When AlMeCl2 adsorbed on bare W(110) (coverage 0.88 per nm², intact) is calculated with r²SCAN+rVV10 (remark: this method missed its lab check; counts from the monomer, though the vapour can be largely dimers; at best metastable, as a reacted form is lower in r2SCAN+rVV10), the adsorption energy, negative when adsorption is favourable is -2.65 eV.
We ran RPBE-D3//r²SCAN+rVV10 on adsorbed HBr on a dried amorphous SiO2 surface having strained, exposed Si atoms and 1.4 free OH groups per nm² (coverage 0.69 per nm², intact) (remark: the same calculation in r2SCAN+rVV10 missed its lab check; one small patch, and a learned potential made the glass; the surface is metastable, as it has a lower form) and found that its adsorption energy, negative when adsorption is favourable is -0.35 eV.
When SiH2Cl2 on an a-InGaZnO4 surface with an OH density of 6.9 nm⁻² (coverage 0.86 per nm², intact) is calculated with ωB97M-V//r²SCAN+rVV10 (remark: not checked against measurements; one small patch, and a learned potential made the glass; the surface is metastable, as it has a lower form; at best metastable, as a reacted form is lower in r2SCAN+rVV10), the adsorption energy, negative when adsorption is favourable is -1.08 eV.
When InMe3 adsorbed on amorphous HfO2 with 6.7 F per nm² (coverage 0.84 per nm², intact) is calculated with RPBE-D3//r²SCAN+rVV10 (remark: not checked against measurements; one small patch, and a learned potential made the glass; the surface is metastable, as it has a lower form), the adsorption energy, negative when adsorption is favourable is -0.92 eV.
We ran RPBE-D3//r²SCAN+rVV10 on O3 adsorbed on fluorinated bixbyite In2O3(111) with 3.4 bridging F per nm² (coverage 0.56 per nm², intact) (remark: not checked against measurements) and found that its adsorption energy, negative when adsorption is favourable is -0.43 eV.
We ran RPBE//rev-vdW-DF2 on the BH2Cl adsorbate on Cu(111) (remark: the same calculation in rev-vdW-DF2 missed its lab check) and found that its surface binding energy of the adsorbate, Eb (negative if bound) is -0.25 eV and its formation energy w.r.t. BH3(g) + HCl(g) + H2(g) is -1.13 eV.
We ran HSE06-D3//r²SCAN+rVV10 on SiMe3(NMe2) adsorbed on Si(111), with one H on each top Si atom (coverage 0.87 per nm², intact) (remark: not checked against measurements) and found that its adsorption energy, negative when adsorption is favourable is -0.51 eV.
We ran r²SCAN+rVV10 on Si(nPr)Cl3 adsorbed on TiN(111), with a full layer of O in the places of the next N (coverage 1.08 per nm², intact) (remark: not checked against measurements; an idealized termination) and found that its adsorption energy, negative when adsorption is favourable is -0.59 eV.
We ran rev-vdW-DF2//r²SCAN+rVV10 on adsorbed AsH3 on the hydroxylated (-111) surface of monoclinic ZrO2, with 4.5 bridging OH groups per nm² (coverage 0.75 per nm², intact) (remark: not checked against measurements) and found that its adsorption energy, negative when adsorption is favourable is -0.44 eV.
We ran rev-vdW-DF2//r²SCAN+rVV10 on Si(OEt)4 adsorbed on 4H-SiC(0001), with one OH on each top Si atom (coverage 0.56 per nm², intact) (remark: not checked against measurements; an idealized termination) and found that its adsorption energy, negative when adsorption is favourable is -0.79 eV.
We ran optB88-vdW//rev-vdW-DF2 on the NHNH adsorbate on Pt(111) (remark: the same calculation in rev-vdW-DF2 missed its lab check) and found that its surface binding energy of the adsorbate, Eb (negative if bound) is -1.51 eV and its formation energy w.r.t. NH3(g) + H2(g) is 1.67 eV.
When CH3NH2* on Co/Si-terminated CoSi2(110) is calculated with rev-vdW-DF2 (remark: this method missed its lab check), the surface binding energy of the adsorbate, Eb (negative if bound) is -1.21 eV and the formation energy w.r.t. CH4(g) + NH3(g) + H2(g) is -0.17 eV.
We ran r²SCAN+rVV10//rev-vdW-DF2 on SiH3Br adsorbed on Si-terminated C54-TiSi2(111) precovered with 17.6 Si per nm² (1.36 nm² cell) (remark: the same calculation in rev-vdW-DF2 missed its lab check on clean surfaces; the surface itself rearranges; the layer rearranges into a lower form than its reference; the layer has a lower arrangement that the search missed; the search may have missed a lower arrangement of the layer) and found that its surface binding energy of the adsorbate, Eb (negative if bound) is -0.43 eV.
We ran r²SCAN+rVV10 on TiCl4 adsorbed on clean Ge(100)-(2×2), primitive cell, buckled dimers (coverage 0.78 per nm², intact) (remark: this method missed its lab check) and found that its adsorption energy, negative when adsorption is favourable is -1.15 eV.
When C2H6 adsorbed on Si0.5Ge0.5(100)-(2×1), with one Cl on each dimer atom (coverage 0.82 per nm², intact) is calculated with ωB97M-V//r²SCAN+rVV10 (remark: not checked against measurements; one random arrangement of the alloy), the adsorption energy, negative when adsorption is favourable is -0.18 eV.
When the H2S/β-Si3N4(0001) adsorption system, bare surface (coverage 0.67 per nm², intact) is calculated with rev-vdW-DF2//r²SCAN+rVV10 (remark: not checked against measurements; the surface is metastable, as it has a lower form; at best metastable, as a reacted form is lower in r2SCAN+rVV10), the adsorption energy, negative when adsorption is favourable is -1.42 eV.
When Me2O adsorbed on hydroxylated α-Al2O3(0001), with 15.3 bridging OH per nm² (coverage 0.73 per nm², intact) is calculated with HSE06-D3//r²SCAN+rVV10 (remark: not checked against measurements), the adsorption energy, negative when adsorption is favourable is -0.53 eV.
We ran RPBE//rev-vdW-DF2 on H2 on Ni-terminated delta-Ni2Si(100) (axes b < a < c) (remark: the same calculation in rev-vdW-DF2 missed its lab check) and found that its surface binding energy of the adsorbate, Eb (negative if bound) is -0.37 eV.
We ran rev-vdW-DF2 on IrF6 adsorbed on Ir(111) precovered with 5.8 CH3 per nm² (1.03 nm² cell) (remark: this method missed its lab check on clean surfaces) and found that its surface binding energy of the adsorbate, Eb (negative if bound) is -2.62 eV and its adsorption energy difference from the bare surface (positive if weaker) is -0.28 eV.
When adsorbed cyclic C(CHCH3)CHCHCHCH on the CoAl(110) surface exposing both Al and Co is calculated with RPBE//rev-vdW-DF2 (remark: the same calculation in rev-vdW-DF2 missed its lab check), the surface binding energy of the adsorbate, Eb (negative if bound) is -0.79 eV and the formation energy w.r.t. CH4(g) + H2(g) is 8.24 eV.
When SiMe3(NMe2) adsorbed on Mo(110), with half a layer of O in threefold hollows (2×1) (coverage 0.89 per nm², intact) is calculated with rev-vdW-DF2 (remark: not checked against measurements), the adsorption energy, negative when adsorption is favourable is -0.73 eV.
When CH3CCH/MoSi2(10-11) (hexagonal phase, Si termination) is calculated with optB88-vdW//rev-vdW-DF2 (remark: the same calculation in rev-vdW-DF2 missed its lab check), the surface binding energy of the adsorbate, Eb (negative if bound) is -2.57 eV and the formation energy w.r.t. CH4(g) + H2(g) is 2.20 eV.
When CO adsorbed on the Rh(111) surface precovered with 4.0 × 10^14 O atoms/cm² (1.01 nm² cell) is calculated with optB88-vdW//rev-vdW-DF2 (remark: the same calculation in rev-vdW-DF2 missed its lab check on clean surfaces; the search may have missed a lower arrangement of the layer), the surface binding energy of the adsorbate, Eb (negative if bound) is -1.89 eV and the adsorption energy difference from the bare surface (positive if weaker) is 0.12 eV.
When GaMe3 adsorbed on bare rutile TiO2(110) (coverage 0.87 per nm², intact) is calculated with r²SCAN+rVV10 (remark: not checked against measurements; depends on the slab's thickness; at best metastable, as a reacted form is lower in r2SCAN+rVV10), the adsorption energy, negative when adsorption is favourable is -0.89 eV.